Q: What does DFT (r2SCAN) give for a Zn atom (bonded to 4 O at 1.94 to 2.00 Å) (the 2nd highest in coupling of 3 such) in gallium zinc oxide (amorphous, 1 Ga per 5 Zn) (quenched structure 7, no defects) (remark: such values missed their lab check; a learned potential made the glass)?
A: The ⁶⁷Zn NMR quadrupolar coupling parameter C_Q is 8.8 MHz and the asymmetry ηQ of the quadrupole coupling tensor is 0.53.

Task: estimate the PBEsol on HSE06 geometries result for a substitutional Tc impurity at the In site in bixbyite In2O3 [Ia-3] (charge +3, spin 1/2, on the In site with 6 O at a mean 2.19 Å, about C2 symmetry, nucleus: O with 1 Tc at 1.85 Å and 3 In at 2.34 to 2.42 Å, 1.85 Å from the atom with the most spin, mean of 2 alike).
Answer: isotropic hyperfine interaction with the oxygen-17 nucleus -3.25 MHz, ¹⁷O anisotropic HFCC A_aniso (A∥ = A_iso + 2A_aniso) -14.1 MHz, ¹⁷O CQ 2.98 MHz and net unpaired spin inside the atomic Voronoi polyhedron 0.091 electrons

Q: What does HSE06-D3(BJ)//r2SCAN+rVV10 give for the reaction O-H* + AlCl3 → O-AlCl2* + HCl (first ligand exchange) on hydroxylated m-HfO2(001) with 7.6 bridging OH groups per nm² (1.06 nm² simulation cell) (remark: r2SCAN+rVV10 missed its lab check on barriers)?
A: The Ea (relative to the adsorbed state) is 0.99 eV, the TS energy vs. separated reactants is -2.11 eV and the backward barrier from an intermediate is 0.71 eV.

Q: What does PBEsol on HSE06 geometries give for a Ge vacancy adjacent to a substitutional As impurity at the Ge site in tetragonal GeO2 (charge -2, spin 1/2, about C1 symmetry, nucleus: O with 2 Ge at 1.77 Å, 2.79 Å from the atom with the most spin)?
A: The isotropic hyperfine interaction with the oxygen-17 nucleus is -5.58 MHz, the ¹⁷O anisotropic HFCC A_aniso (A∥ = A_iso + 2A_aniso) is -8.71 MHz and the net unpaired spin inside the atomic Voronoi polyhedron is 0.057 electrons.

Task: estimate the PBEsol on HSE06 geometries result for a substitutional Zn impurity at the La site in hexagonal La2O3 (charge +2, spin 3/2, about C3v symmetry, nucleus: La with 7 O at 2.35 to 2.80 Å, 2.77 Å from the atom with the most spin, mean of 6 alike) (remark: a lower, rearranged state exists; the ground state is unsure; the isotropic part lacks core polarization).
Answer: ¹³⁹La isotropic hyperfine coupling constant -5.11 MHz and lanthanum-139 axial hyperfine parameter b (with A∥ = a + 2b) -0.61 MHz

Q: What does DFT (r2SCAN) give for cleavage on the (10-10) plane of Si [P63/mmc] (lonsdaleite-type (2H) structure, cleaved between planes 2.21 Å apart)?
A: The cleavage stress σ at an opening of 1.4 Å (unrelaxed) is 11.5 GPa, the cleavage stress σ at an opening of 1.9 Å (unrelaxed) is 3.82 GPa, the cleavage stress σ at an opening of 2.6 Å (unrelaxed) is 1.02 GPa and the cleavage stress σ at an opening of 3.6 Å (unrelaxed) is 0.18 GPa.

Task: estimate the G0W0@ωB97X-D3(BJ)//ωB97X-D3(BJ) result for gaseous Cu(acac)2 (name: bis(acetylacetonato)copper) (remark: not checked against measurements).
Answer: electron binding energy of occupied level 19, numbered downward from the highest with degenerate levels taken together 12.6 eV, electron binding energy of occupied level 20, numbered downward from the highest with degenerate levels taken together 12.8 eV, electron binding energy of occupied level 21, numbered downward from the highest with degenerate levels taken together 13.0 eV, electron binding energy of occupied level 22, numbered downward from the highest with degenerate levels taken together 13.1 eV, electron binding energy of occupied level 23, numbered downward from the highest with degenerate levels taken together 13.2 eV and electron binding energy of occupied level 24, numbered downward from the highest with degenerate levels taken together 13.3 eV

Q: What does r2SCAN+rVV10 give for a B interstitial in antimonselite (Sb2Se3)?
A: The shortest B–Se separation, defect charge +3 is 2.05 Å, the shortest B–Se separation, defect charge +1 is 2.04 Å and the shortest B–Se separation, defect charge -1 is 2.05 Å.

Task: estimate the harmonic transition-state theory on r2SCAN+rVV10//rev-vdW-DF2 result for the decomposition of adsorbed Ru(acac)3 to adsorbed Ru(acac)2 and adsorbed acetylacetonate on the ruthenium (0001) surface precovered with 5.0 oxygen atoms per square nanometer (1.59 nm² cell, acac: acetylacetonate) (remark: the same calculation in rev-vdW-DF2 missed its lab check on clean surfaces' barriers; the barrier may be far too high, as the path may not begin at the reactant's lowest pose; DFT didn't follow the whole path; may be too fast, as any rise to the separated fragments isn't counted).
Answer: log10 of the rate constant of the forward reaction in s⁻¹ at 200 °C -3.2, log10 of the rate constant of the forward reaction in s⁻¹ at 300 °C -0.4 and log10 of the rate constant of the forward reaction in s⁻¹ at 400 °C 1.5

Task: estimate the G0W0@ωB97X-D3(BJ)//ωB97X-D3(BJ) result for gaseous MnO(OH)2 (name: dihydroxooxomanganese) (remark: not checked against measurements).
Answer: electron binding energy of occupied level 13, numbered downward from the highest with degenerate levels taken together 14.1 eV, electron binding energy of occupied level 14, numbered downward from the highest with degenerate levels taken together 14.4 eV, electron binding energy of occupied level 15, numbered downward from the highest with degenerate levels taken together 14.8 eV, electron binding energy of occupied level 16, numbered downward from the highest with degenerate levels taken together 15.0 eV, electron binding energy of occupied level 17, numbered downward from the highest with degenerate levels taken together 17.2 eV and electron binding energy of occupied level 18, numbered downward from the highest with degenerate levels taken together 17.3 eV

Task: estimate the collision-limit rate theory on ωB97M-V//ωB97X-D3(BJ) result for the ligand redistribution In(C2H5)2Cl(g) + Zn(C2H5)2(g) → In(C2H5)3(g) + Zn(C2H5)Cl(g) (remark: not checked against measurements; no saddle was found, and the real rate may be far lower).
Answer: log10 of an upper limit on the reaction probability per collision at 100 °C in the high-pressure limit -1.5, log10 of an upper limit on the reaction probability per collision at 200 °C in the high-pressure limit -1.4, log10 of an upper limit on the reaction probability per collision at 300 °C in the high-pressure limit -1.3 and log10 of an upper limit on the reaction probability per collision at 400 °C in the high-pressure limit -1.3

Q: What does LAK on r2SCAN geometries give for an In atom (neighbours O at 2.12, 2.18, 2.21, 2.25 and 2.26 Å; H at 1.95 Å; nearest metal In at 3.10 Å; 1.95 Å from the defect) at an O vacancy holding one H (charge +1; as H on metal; the missing O was bonded to 4 In; nearest metals In at 2.0 Å, In at 2.0 Å, In at 2.3 Å, In at 3.6 Å and In at 3.6 Å) in amorphous In-Ga-Zn oxide (In:Ga:Zn = 5:1:3) (remark: such values missed their lab check, which had only other elements; a learned potential made the glass)?
A: The ¹¹⁵In NQCC (C_Q) is 85 MHz and the asymmetry ηQ of the quadrupole coupling tensor is 0.56.

Q: What does harmonic transition-state theory on RPBE//rev-vdW-DF2 give for the reaction Mo(PhMe)2* → Mo(cyclo[C(CH2)CHCHCHCHCH])(PhMe)* + H* on Mo(110) precovered with 9.1 H per nm² (periodic surface cell of 1.75 square nanometres) (remark: any barrier to entering the layer is left out; may be too fast, as any rise to the separated fragments isn't counted)?
A: The log10 of the reactive sticking probability at 300 °C, assuming no blocking by the layer is -9.8.

Task: estimate the optB86b-vdW on r2SCAN geometries result for Y diffusion via vacancies in IrAl [Pm-3m] (on the Al sublattice, in a pair with one Al vacancy) (remark: the same calculation in r2SCAN missed its lab check).
Answer: diffusion activation energy at constant vacancy concentration 2.11 eV

Q: What does DFT (r2SCAN) give for an In atom (bonded to 6 O at 2.01 to 2.32 Å) in indium gallium oxide (amorphous, 2 In per 1 Ga) (quenched structure 6, no defects) (remark: such values missed their lab check, which had only other elements; a learned potential made the glass)?
A: The ¹¹⁵In NQCC (C_Q) is -368 MHz and the asymmetry ηQ of the quadrupole coupling tensor is 0.45.

Q: What does DFT (r2SCAN) give for interstitial N in θ-Al2O3 [C2/m] (in the lowest form on its migration path) (remark: a rival form or path lies close; not checked against measurements)?
A: The trace of the relaxation volume tensor for q = -3, EF at the VBM is 16.4 Å3 and the Ω_rel for q = -3 with EF at the conduction-band minimum is -5.2 Å3.